First-principles data

Formula; Symmetry; Functional; Near-Fermi-level density of states (DOS, window half-width ≈ 0.2 eV) [states/eV per atom]; Average v_F [10⁵ m/s]
TaW2; No. 139; revPBE; 0.401; 7.349